Computed values

Compound, Space group, Functional, Electron-phonon resistivity at 300 K [micro-ohm cm]
La5PtSe4, #139, PBEsol + spin-orbit coupling, 47
Al5LaNi2, #71, r²SCAN, 11
epsilon-H2Hf, #139, r²SCAN, 14
GeNiY, #62, r²SCAN, 39
Mo3Nb2Ta, #123, r²SCAN, 5
AsGeRh2, #26, r²SCAN, 23
LiO2, #71, r²SCAN, 62
TaW3, Immm, r²SCAN, 4